{"formula": "NH3 on CO-precovered Ru(0001) (9.8 CO/nm²)", "case": "supercell area of 1.02 nm²", "xc": "rev-vdW-DF2", "d_min(N–Ru), adsorbate N to surface Ru [angstrom]": 2.21, "N–H bond length in the adsorbate [angstrom]": 1.03}